crystal & space group & system & theory & result \\
\hline
TiTa & #166 & - & PBE & density of states at the Fermi energy 1.487 states/eV per atom; average electron speed at the Fermi level 4.319 10⁵ m/s \\
Mn4O3S3 & #155 & +3% biaxial strain in the (0001) plane & MACE-MPA-0 (machine-learned potential) & total energy per atom referenced to zero strain 10.56 meV/atom; average of the two in-plane principal stresses (tension taken as positive) 3.510 GPa \\